Formula, Symmetry, Case, Method, Remark, Result
tetragonal La3Ni2B2N3, I4/mmm, crystal structure from r2SCAN, HSE06, -, ballistic conductance per area (across the (001) plane) 0.279 ×10¹⁵ S/m²; ballistic conductance per area (across the (100) plane) 0.592 ×10¹⁵ S/m²; ballistic conductance per area (across the (110) plane) 0.569 ×10¹⁵ S/m²; ballistic conductance per area (across the (101) plane) 0.583 ×10¹⁵ S/m²; ballistic conductance per area (across the (111) plane) 0.565 ×10¹⁵ S/m²
orthorhombic LaPd, Cmcm, -, PBEsol, not checked against measurements, ballistic conductance per area (across the (001) plane) 0.733 ×10¹⁵ S/m²; ballistic conductance per area (across the (100) plane) 0.561 ×10¹⁵ S/m²; ballistic conductance per area (across the (010) plane) 0.515 ×10¹⁵ S/m²; ballistic conductance per area (across the (110) plane) 0.571 ×10¹⁵ S/m²; ballistic conductance per area (across the (101) plane) 0.679 ×10¹⁵ S/m²; ballistic conductance per area (across the (011) plane) 0.698 ×10¹⁵ S/m²